Relaxed structures from a DFT study of Mg on Si's site at the C core of the Lomer edge dislocation in SiC (F-43m)

They can include metastable forms and reference structures, such as a clean host or a free molecule. Learned potentials proposed many of the starting structures, and made any amorphous part.

The defect in the dipole's cell (C280MgSi279, net moment 2 μB), relaxed in r2SCAN:
560
Lattice="15.3561 -15.482 -1.5404 15.3562 15.482 1.5401 0 0 12.3218" pbc="T T T"
Si 15.311 -13.828 0
C 13.91 -12.664 0
C 16.967 -12.733 0
Si 15.747 -9.391 -0.001
Si 18.826 -9.441 0
Si 12.739 -9.323 0
Si 9.73 -9.21 0
C 20.43 -8.352 0
C 14.275 -8.262 0
C 17.313 -8.301 0
C 8.189 -8.196 0
C 11.272 -8.209 0
Si 6.651 -5.163 0
Si 9.727 -5.161 0
Si 12.735 -5.068 0
Si 15.733 -4.985 0
Si 18.821 -4.945 0
Si 21.965 -4.878 0
Si 25.12 -4.881 0
C 8.188 -4.177 0
C 5.179 -4.06 0
C 11.196 -4.056 0
C 14.164 -3.903 0
C 17.215 -3.856 0
C 20.34 -3.786 0
C 26.747 -3.793 0
C 23.543 -3.693 0
Si 7.037 -1.039 0
Si 9.337 -1.036 0
Si 4.181 -0.682 0.001
Si 12.198 -0.674 0
Si 1.125 -0.59 0.001
Si 15.25 -0.579 0
Si 18.355 -0.511 0
Si 28.727 -0.524 0.002
Si 21.551 -0.361 0
Si 25.531 -0.371 0.002
C 15.064 -14.918 1.537
Si 14.068 -11.577 1.538
Si 17.124 -11.634 1.537
C 18.757 -10.561 1.541
C 15.661 -10.498 1.521
C 12.677 -10.379 1.541
Si 8.189 -7.184 1.54
Si 11.274 -7.188 1.54
Si 14.288 -7.191 1.537
Si 17.326 -7.189 1.543
Si 20.433 -7.201 1.541
Si 23.542 -7.207 1.541
C 6.642 -6.177 1.541
C 9.736 -6.177 1.541
C 12.777 -6.115 1.539
C 15.788 -6.078 1.54
C 18.868 -6.069 1.539
C 21.988 -6.034 1.54
Si 8.188 -3.174 1.54
Si 5.252 -3.019 1.541
Si 11.124 -3.012 1.539
Si 14.042 -2.817 1.539
Si 17.097 -2.753 1.539
Si 20.261 -2.659 1.537
Si 26.828 -2.671 1.54
Si 23.544 -2.538 1.54
C 6.771 -2.049 1.541
C 9.602 -2.046 1.54
C 3.93 -1.762 1.541
C 12.445 -1.755 1.54
C 15.464 -1.666 1.539
C 18.56 -1.607 1.539
C 28.526 -1.62 1.54
C 21.774 -1.475 1.538
C 25.311 -1.486 1.54
Si 6.234 1.436 1.541
Si 10.14 1.437 1.541
Si 3.05 1.594 1.541
Si 13.327 1.6 1.54
Si 16.417 1.664 1.541
Si 27.641 1.747 1.54
Si 19.438 1.76 1.54
Si 22.252 2.087 1.54
Si 24.829 2.082 1.54
C 8.185 2.41 1.54
C 4.778 2.654 1.54
C 11.594 2.657 1.54
C 14.762 2.759 1.541
C 17.815 2.832 1.54
C 26.385 3.043 1.54
C 20.7 3.05 1.541
C 23.543 3.322 1.541
Si 6.619 5.947 1.54
Si 9.751 5.946 1.54
Si 12.902 6.04 1.54
Si 15.983 6.085 1.541
Si 18.993 6.163 1.541
Si 22.003 6.274 1.54
C 8.186 7.111 1.54
C 11.298 7.129 1.541
C 14.417 7.177 1.54
C 17.455 7.217 1.541
C 20.461 7.274 1.541
Si 18.998 10.408 1.54
Si 12.91 10.531 1.54
Si 16 10.491 1.54
C 14.517 11.619 1.54
C 17.568 11.573 1.54
Si 15.306 -13.834 3.076
C 13.888 -12.69 3.06
C 16.97 -12.748 3.064
Si 15.745 -9.393 3.064
Si 18.824 -9.439 3.083
Si 12.738 -9.324 3.082
Si 9.729 -9.21 3.081
C 20.431 -8.35 3.082
C 14.274 -8.262 3.076
C 17.313 -8.3 3.085
C 8.189 -8.196 3.081
C 11.272 -8.21 3.081
Si 6.651 -5.163 3.081
Si 9.727 -5.161 3.08
Si 12.735 -5.062 3.072
Si 15.738 -4.982 3.079
Si 18.834 -4.932 3.074
Si 21.97 -4.875 3.079
Si 25.122 -4.88 3.081
C 8.188 -4.176 3.081
C 5.179 -4.06 3.081
C 11.194 -4.054 3.079
C 14.166 -3.901 3.078
C 17.219 -3.852 3.077
C 20.349 -3.776 3.073
C 26.748 -3.793 3.081
C 23.546 -3.691 3.08
Si 7.038 -1.039 3.081
Si 9.337 -1.037 3.081
Si 4.181 -0.682 3.081
Si 12.198 -0.675 3.08
Si 1.125 -0.59 3.08
Si 15.25 -0.58 3.08
Si 18.355 -0.513 3.08
Si 28.727 -0.524 3.079
Si 21.55 -0.363 3.079
Si 25.531 -0.371 3.078
C 5.897 0.377 3.081
C 10.477 0.378 3.081
C 2.799 0.508 3.078
C 13.576 0.517 3.08
C 16.664 0.579 3.08
C 19.761 0.675 3.08
C 27.313 0.657 3.075
C 22.722 1.07 3.08
C 24.357 1.064 3.08
Si 8.185 3.579 3.081
Si 4.905 3.763 3.081
Si 11.466 3.762 3.081
Si 14.607 3.851 3.081
Si 17.657 3.919 3.081
Si 20.608 4.101 3.081
Si 26.477 4.094 3.081
Si 23.543 4.286 3.081
C 6.594 4.784 3.081
C 9.777 4.784 3.081
C 12.97 4.922 3.081
C 16.066 4.993 3.081
C 19.053 5.109 3.081
C 22.013 5.269 3.081
C 25.075 5.267 3.081
Si 11.295 8.278 3.081
Si 14.406 8.288 3.081
Si 17.444 8.285 3.081
Si 20.46 8.294 3.081
C 9.742 9.446 3.081
C 12.864 9.406 3.081
C 15.944 9.398 3.081
C 18.954 9.363 3.081
Si 14.634 12.718 3.081
Si 17.692 12.656 3.081
C 16.267 13.805 3.081
C 15.623 -10.635 4.438
C 15.065 -14.913 4.62
Si 14.047 -11.605 4.599
Si 17.133 -11.649 4.617
C 18.755 -10.554 4.625
C 12.67 -10.388 4.618
Si 8.188 -7.184 4.621
Si 11.274 -7.188 4.62
Si 14.296 -7.177 4.602
Si 17.362 -7.169 4.632
Si 20.444 -7.193 4.621
Si 23.548 -7.205 4.621
C 6.642 -6.177 4.621
C 9.735 -6.176 4.621
C 12.77 -6.104 4.614
C 15.798 -6.073 4.617
C 18.893 -6.038 4.601
C 21.998 -6.029 4.619
Si 8.189 -3.174 4.621
Si 5.252 -3.018 4.621
Si 11.125 -3.013 4.62
Si 14.042 -2.818 4.62
Si 17.099 -2.756 4.62
Si 20.261 -2.661 4.619
Si 26.83 -2.669 4.621
Si 23.546 -2.537 4.62
C 6.772 -2.049 4.621
C 9.603 -2.047 4.621
C 3.931 -1.761 4.621
C 12.445 -1.756 4.62
C 15.465 -1.667 4.62
C 18.561 -1.608 4.62
C 28.528 -1.617 4.62
C 21.775 -1.476 4.62
C 25.314 -1.484 4.62
Si 6.236 1.436 4.622
Si 10.14 1.437 4.621
Si 3.058 1.587 4.62
Si 13.327 1.599 4.621
Si 16.417 1.663 4.621
Si 27.632 1.738 4.612
Si 19.437 1.759 4.621
Si 22.25 2.085 4.62
Si 24.826 2.08 4.62
C 8.187 2.41 4.621
C 4.779 2.655 4.622
C 11.595 2.656 4.621
C 14.762 2.758 4.621
C 17.814 2.831 4.621
C 20.698 3.05 4.621
C 26.38 3.039 4.619
C 23.54 3.32 4.62
Si 6.62 5.948 4.622
Si 9.752 5.946 4.621
Si 12.903 6.04 4.621
Si 15.983 6.085 4.621
Si 18.993 6.163 4.621
Si 22.002 6.274 4.621
C 8.188 7.112 4.621
C 11.299 7.129 4.621
C 14.417 7.177 4.621
C 17.455 7.217 4.621
C 20.461 7.274 4.621
Si 18.998 10.408 4.621
Si 12.911 10.532 4.621
Si 16 10.491 4.621
C 14.517 11.619 4.621
C 17.568 11.573 4.621
Si 15.308 -13.828 6.161
C 13.904 -12.67 6.161
C 16.968 -12.733 6.162
Mg 15.828 -9.41 6.158
Si 18.841 -9.402 6.161
Si 12.722 -9.345 6.162
Si 9.719 -9.215 6.161
C 20.471 -8.347 6.161
C 8.183 -8.196 6.161
C 11.256 -8.21 6.161
C 14.119 -8.153 6.161
C 17.476 -8.169 6.159
Si 6.651 -5.163 6.161
Si 9.728 -5.161 6.161
Si 12.737 -5.066 6.161
Si 15.736 -4.985 6.161
Si 18.833 -4.939 6.161
Si 21.972 -4.875 6.161
Si 25.123 -4.879 6.161
C 8.189 -4.177 6.161
C 5.179 -4.06 6.161
C 11.196 -4.056 6.161
C 14.166 -3.902 6.161
C 17.219 -3.855 6.161
C 20.349 -3.78 6.161
C 26.75 -3.792 6.161
C 23.548 -3.69 6.161
Si 7.038 -1.039 6.161
Si 9.337 -1.037 6.161
Si 4.179 -0.681 6.162
Si 12.198 -0.675 6.161
Si 1.125 -0.587 6.161
Si 15.25 -0.581 6.161
Si 18.356 -0.514 6.161
Si 28.729 -0.521 6.161
Si 21.55 -0.363 6.161
Si 25.533 -0.369 6.161
C 5.897 0.377 6.162
C 10.477 0.378 6.161
C 2.8 0.51 6.162
C 13.576 0.517 6.161
C 16.664 0.578 6.161
C 19.761 0.675 6.161
C 27.317 0.662 6.16
C 22.722 1.069 6.161
C 24.357 1.065 6.161
Si 8.186 3.579 6.161
Si 4.904 3.767 6.164
Si 11.467 3.762 6.161
Si 14.607 3.851 6.161
Si 17.657 3.918 6.161
Si 20.607 4.1 6.161
Si 26.47 4.089 6.16
Si 23.539 4.284 6.16
C 6.598 4.785 6.162
C 9.779 4.784 6.161
C 12.971 4.922 6.161
C 16.066 4.993 6.161
C 19.053 5.109 6.161
C 22.012 5.269 6.161
C 25.07 5.265 6.16
Si 11.298 8.278 6.161
Si 14.407 8.288 6.161
Si 17.445 8.285 6.161
Si 20.459 8.295 6.161
C 9.747 9.447 6.161
C 12.866 9.406 6.161
C 15.945 9.399 6.161
C 18.954 9.363 6.161
Si 14.635 12.72 6.161
Si 17.692 12.657 6.161
C 16.268 13.808 6.161
C 15.065 -14.913 7.702
Si 14.049 -11.602 7.724
Si 17.128 -11.647 7.707
C 18.754 -10.554 7.696
C 12.669 -10.388 7.705
Si 8.188 -7.184 7.702
Si 11.274 -7.188 7.702
Si 14.295 -7.178 7.72
Si 17.361 -7.17 7.689
Si 20.444 -7.193 7.7
Si 23.548 -7.205 7.701
C 6.642 -6.177 7.702
C 9.735 -6.176 7.702
C 12.77 -6.104 7.709
C 15.797 -6.073 7.704
C 18.892 -6.039 7.72
C 21.998 -6.029 7.702
Si 8.189 -3.174 7.702
Si 5.252 -3.019 7.702
Si 11.125 -3.013 7.702
Si 14.042 -2.818 7.702
Si 17.099 -2.756 7.701
Si 20.261 -2.661 7.703
Si 26.831 -2.669 7.701
Si 23.546 -2.536 7.702
C 6.772 -2.049 7.702
C 9.603 -2.047 7.701
C 3.931 -1.761 7.702
C 12.445 -1.756 7.701
C 15.465 -1.667 7.701
C 18.561 -1.608 7.702
C 28.528 -1.616 7.701
C 21.775 -1.476 7.702
C 25.314 -1.483 7.701
Si 6.235 1.437 7.701
Si 10.14 1.437 7.701
Si 3.052 1.594 7.702
Si 13.327 1.599 7.701
Si 16.417 1.663 7.701
Si 27.639 1.746 7.701
Si 19.437 1.759 7.701
Si 22.25 2.085 7.701
Si 24.826 2.08 7.701
C 8.187 2.41 7.701
C 4.779 2.656 7.702
C 11.595 2.656 7.701
C 14.762 2.758 7.701
C 17.814 2.831 7.701
C 20.698 3.049 7.701
C 26.38 3.039 7.701
C 23.541 3.32 7.701
Si 9.758 5.947 7.701
Si 6.636 5.952 7.701
Si 12.905 6.04 7.701
Si 15.984 6.085 7.701
Si 18.993 6.163 7.701
Si 21.999 6.273 7.701
C 8.202 7.113 7.701
C 11.304 7.129 7.701
C 14.419 7.177 7.702
C 17.455 7.218 7.701
C 20.46 7.275 7.701
Si 18.998 10.408 7.702
Si 12.912 10.532 7.702
Si 16.001 10.491 7.702
C 14.518 11.62 7.702
C 17.568 11.574 7.702
C 15.62 -10.63 7.874
Si 15.306 -13.833 9.246
Si 18.823 -9.439 9.238
Si 12.737 -9.324 9.24
Si 9.729 -9.21 9.241
C 20.431 -8.35 9.24
C 14.274 -8.263 9.246
C 17.311 -8.301 9.235
C 8.188 -8.196 9.242
C 11.271 -8.21 9.241
Si 6.65 -5.163 9.242
Si 9.727 -5.161 9.242
Si 12.735 -5.062 9.25
Si 15.737 -4.983 9.242
Si 18.833 -4.932 9.247
Si 21.97 -4.875 9.242
Si 25.122 -4.88 9.242
C 8.188 -4.177 9.242
C 5.179 -4.06 9.242
C 11.194 -4.054 9.243
C 14.166 -3.901 9.243
C 17.219 -3.852 9.244
C 20.349 -3.777 9.248
C 26.749 -3.792 9.242
C 23.547 -3.691 9.242
Si 7.038 -1.039 9.242
Si 9.337 -1.037 9.242
Si 4.179 -0.681 9.241
Si 12.198 -0.675 9.241
Si 1.125 -0.587 9.242
Si 15.25 -0.58 9.241
Si 18.355 -0.513 9.242
Si 28.729 -0.521 9.242
Si 21.55 -0.363 9.242
Si 25.533 -0.369 9.242
C 5.897 0.377 9.241
C 10.477 0.379 9.242
C 2.8 0.51 9.242
C 13.576 0.517 9.242
C 16.664 0.579 9.242
C 19.76 0.675 9.242
C 27.317 0.662 9.243
C 22.721 1.07 9.242
C 24.357 1.065 9.242
Si 8.186 3.579 9.242
Si 4.904 3.767 9.239
Si 11.467 3.762 9.242
Si 14.607 3.851 9.242
Si 17.656 3.919 9.242
Si 20.607 4.1 9.242
Si 26.47 4.089 9.243
Si 23.539 4.284 9.242
C 6.597 4.785 9.241
C 9.779 4.784 9.242
C 12.971 4.922 9.242
C 16.066 4.993 9.242
C 19.053 5.109 9.242
C 22.011 5.269 9.242
C 25.07 5.265 9.242
Si 11.298 8.278 9.241
Si 14.407 8.288 9.242
Si 17.445 8.285 9.242
Si 20.459 8.295 9.242
C 9.747 9.448 9.242
C 12.866 9.407 9.242
C 15.944 9.399 9.242
C 18.954 9.363 9.242
Si 14.635 12.721 9.242
Si 17.692 12.658 9.242
C 16.268 13.808 9.242
C 13.888 -12.69 9.261
C 16.97 -12.748 9.258
Si 15.743 -9.397 9.254
C 15.064 -14.918 10.786
Si 14.068 -11.577 10.783
Si 17.123 -11.634 10.784
C 18.757 -10.561 10.781
C 15.661 -10.498 10.8
C 12.677 -10.379 10.781
Si 8.189 -7.184 10.782
Si 11.274 -7.188 10.782
Si 14.287 -7.191 10.784
Si 17.326 -7.189 10.777
Si 20.433 -7.201 10.78
Si 23.542 -7.207 10.781
C 6.642 -6.177 10.782
C 9.736 -6.177 10.782
C 12.777 -6.115 10.783
C 15.788 -6.078 10.782
C 18.868 -6.069 10.782
C 21.988 -6.034 10.781
Si 8.188 -3.174 10.782
Si 5.252 -3.019 10.782
Si 11.124 -3.012 10.784
Si 14.042 -2.817 10.783
Si 17.097 -2.753 10.782
Si 20.261 -2.659 10.784
Si 26.83 -2.669 10.782
Si 23.544 -2.537 10.782
C 6.771 -2.049 10.782
C 9.602 -2.046 10.782
C 3.93 -1.761 10.782
C 12.445 -1.755 10.782
C 15.464 -1.666 10.782
C 18.56 -1.607 10.783
C 28.527 -1.617 10.782
C 21.774 -1.475 10.784
C 25.314 -1.484 10.782
Si 6.235 1.437 10.781
Si 10.14 1.437 10.782
Si 3.057 1.587 10.783
Si 13.327 1.6 10.782
Si 16.417 1.664 10.782
Si 27.632 1.738 10.791
Si 19.437 1.76 10.782
Si 22.25 2.086 10.782
Si 24.826 2.081 10.783
C 8.186 2.41 10.782
C 4.779 2.655 10.78
C 11.595 2.657 10.782
C 14.762 2.759 10.782
C 17.814 2.832 10.782
C 20.698 3.05 10.782
C 26.38 3.039 10.784
C 23.54 3.321 10.782
Si 6.62 5.948 10.781
Si 9.752 5.946 10.782
Si 12.903 6.04 10.782
Si 15.983 6.085 10.782
Si 18.993 6.163 10.782
Si 22.002 6.274 10.782
C 8.187 7.112 10.781
C 11.299 7.129 10.782
C 14.417 7.177 10.782
C 17.455 7.217 10.782
C 20.461 7.274 10.782
Si 18.997 10.408 10.782
Si 12.911 10.532 10.782
Si 16 10.491 10.782
C 14.517 11.62 10.782
C 17.568 11.574 10.782
C 5.896 0.377 12.322
C 10.477 0.379 12.322
C 2.799 0.508 12.325
C 13.576 0.518 12.322
C 16.664 0.58 12.322
C 19.761 0.676 12.322
C 27.313 0.657 12.327
C 22.722 1.071 12.322
C 24.357 1.065 12.323
Si 8.185 3.579 12.322
Si 4.905 3.762 12.321
Si 11.466 3.762 12.322
Si 14.607 3.851 12.322
Si 17.657 3.919 12.322
Si 20.608 4.101 12.322
Si 26.477 4.094 12.321
Si 23.543 4.286 12.322
C 6.594 4.784 12.322
C 9.777 4.784 12.322
C 12.97 4.922 12.322
C 16.066 4.993 12.322
C 19.053 5.109 12.322
C 22.013 5.269 12.322
C 25.074 5.267 12.322
Si 11.295 8.278 12.322
Si 14.406 8.288 12.322
Si 17.444 8.285 12.322
Si 20.46 8.294 12.322
C 9.742 9.446 12.322
C 12.864 9.406 12.322
C 15.944 9.398 12.322
C 18.954 9.362 12.322
Si 14.635 12.72 12.322
Si 17.692 12.657 12.322
C 16.267 13.808 12.322
